{"compound": "inward diffusion of B at the Ni/Si-terminated NiSi(010) surface", "system": "axes b < a < c, 1.7 B atoms/nm², from its most stable site on the surface to that up to 2.15 Å deep", "method": "rev-vdW-DF2 + harmonic transition-state theory", "remark": "not checked against measurements", "lg(k/s⁻¹) at 200 °C": 0.0, "lg(k/s⁻¹) at 300 °C": 2.3, "lg(k/s⁻¹) at 400 °C": 3.9}
{"compound": "Si(100)-(2×1) with the dangling bond of every dimer atom saturated by one H", "system": "Mo atom (bonded to O and 4 Cl) of intact adsorbed MoOCl4, surface concentration Γ = 0.85 nm⁻²", "method": "r²SCAN ΔSCF on r²SCAN+rVV10 geometries", "remark": "not checked against measurements; partly dissociated, with a bond stretched by over 18%; at best metastable, as a reacted form is lower; a bond of the surface opens; less sure, as electrons probably drifted into a level that the hole pulls down; about the mean of a spin-split line; less sure for a transition metal in a compound", "ΔBE(Mo 3d5/2) vs. Mo bonded to O and 4 Cl in MoOCl₄(g) [eV]": -4.91, "final-state (screening) contribution to the Mo 3d5/2 binding-energy shift relative to Mo bonded to O and 4 Cl in gaseous MoOCl₄ [eV]": -1.49}
{"compound": "monoclinic gallium oxide", "system": "zinc–titanium complex (Zn_Ga–Ti_Ga), charge +1, spin 1/2, on the Ga site with 4 O at a mean 1.84 Å and the Ga site with 6 O at a mean 2.00 Å, about C1 symmetry, nucleus: Ga with 4 O at 1.82 to 1.87 Å, 3.24 Å from the atom with the most spin", "method": "DD-PBE0 on HSE06 geometries", "remark": "the sign means little, as η is near 1", "⁶⁹Ga quadrupole coupling constant [MHz]": 18.5}
{"compound": "orthorhombic hafnium disilicide", "space_group": "Cmcm", "system": "unsupported (110) film with a thickness of 0.83 nm, made, 14-layer slab, Si-terminated on both sides, outermost Si–Si interlayer spacing 0.38 Å before relaxation, transport along [11̄0] at 300 K", "method": "RPBE on rescaled r²SCAN geometries", "remark": "not checked against measurements", "conductance per unit width in the ballistic limit [G₀/nm]": 2.61, "G_ballistic/A [×10¹⁵ S/m²]": 0.242, "ballistic conductance per unit area normalised by its bulk value": 0.968, "conductivity ratio σ/σ_bulk assuming equal, constant relaxation times": 0.608}
{"compound": "Ir_i in amorphous HfAl₂O₅", "system": "net charge -1, Fermi energy at midgap, cell average over ground-state sites", "method": "r²SCAN+rVV10 on r²SCAN geometries", "remark": "not checked against measurements; a learned potential made the glass; the glass settled further in some cells", "E_sol vs. bulk Ir [eV]": 3.98, "insertion energy relative to an isolated Ir atom [eV]": -3.60}
{"compound": "gas-phase reaction between AlF₃ and SiHCl yielding the insertion product Al(SiHClF)F₂", "method": "ωB97M-V//ωB97X-D3(BJ)", "remark": "this method missed its lab check on activation energies", "enthalpy of activation at 298 K (singlet pathway, from separated reactants) [kJ/mol]": -70.3}
{"compound": "bare Ru(0001)", "system": "band of the skeletal bend at CH bonded to two C and N (mixed with the rock of CH3 bonded to C; the 2nd highest in wavenumber of 3 such; one mode per cell) at the reacting site after the step SiH3(NiPr2) → SiH3* + NiPr2*, 1.0 nm² cell", "method": "GGA-PBEsol", "remark": "such values missed their lab check in r2SCAN+rVV10; the product may have lower forms", "ω_harm [cm^-1]": 353}
{"compound": "Ni3Al", "space_group": "Pm-3m", "system": "L12 structure, in tension along [110], other stresses relaxed", "method": "GGA-PBEsol", "Ni-Al bond length (most elongated bond of this type) under a tensile strain of 0% [Å]": 2.491, "Ni-Al bond length (most elongated bond of this type) under a tensile strain of 1% [Å]": 2.515, "Ni-Al bond length (most elongated bond of this type) under a tensile strain of 2.5% [Å]": 2.553, "Ni-Al bond length (most elongated bond of this type) under a tensile strain of 5% [Å]": 2.615, "Ni-Al bond length (most elongated bond of this type) under a tensile strain of 6.2% [Å]": 2.646, "Ni-Al bond length (most elongated bond of this type) under a tensile strain of 7.5% [Å]": 2.677}
{"compound": "wurtzite AlN", "space_group": "P63mc", "system": "Mg on Al's site next to Zn on Al's site, charge 0, spin 1, about Cs symmetry, nucleus: Al with 4 N at 1.88 to 1.93 Å, 4.94 Å from the atom with the most spin", "method": "DD-PBE0 on HSE06 geometries", "aluminum-27 nuclear quadrupole coupling eQV_zz/h [MHz]": 6.34, "spin density integrated over the atom's Voronoi cell [electrons]": 0.000}
{"compound": "ZrO₂(1̄11) (monoclinic, hydroxylated, bridging OH at 4.5 nm⁻²)", "system": "Zr atom (in C7H11NZr; bonded to N and 5 C, and to 3 O of the surface) of the adsorbed product of the step O-H* + O-Zr(C5H5)(NMe2)2* → (O)2Zr(C5H5)(NMe2)* + HNMe2 (earlier: ZrCp(NMe2)3 binds at O-H and loses NMe2 as HNMe2), surface concentration Γ = 0.75 nm⁻²", "method": "r²SCAN ΔSCF on r²SCAN+rVV10 geometries", "remark": "not checked against measurements; the product may have lower forms; less sure for a transition metal in a compound", "Zr 3d5/2 core-level binding-energy shift relative to Zr bonded to 3 N and 5 C in gaseous ZrCp(NMe2)3 [eV]": 0.12, "initial-state part of the Zr 3d5/2 shift (relative to Zr bonded to 3 N and 5 C in gaseous ZrCp(NMe2)3) [eV]": 0.93, "final-state (screening) part of the Zr 3d5/2 shift (relative to Zr bonded to 3 N and 5 C in gaseous ZrCp(NMe2)3) [eV]": -0.81}
{"compound": "H_i in a-In-Ga-Zn-O (In:Ga:Zn = 2:1:3)", "system": "averaged over sites", "method": "HSE06 + transition-state theory with r²SCAN prefactors", "remark": "a learned potential made the glass; not checked against measurements; leaves out hops that are too fast for the theory, which lowers the mean", "log10 of the proton hop rate (s⁻¹) to another O, lowest-barrier hop, charge state +1, 250 °C": 8.2, "log10 of the proton hop rate (s⁻¹) to another O, lowest-barrier hop, charge state +1, 400 °C": 9.3}
{"compound": "atomic H on Ni₂Si(100) (δ phase, axes b < a < c, Ni-terminated) precovered with 5.7 SiCl per square nanometre", "system": "cell cross-section 1.05 nm^2", "method": "rev-vdW-DF2", "closest H(ads)–Ni(surf) contact [Å]": 1.63}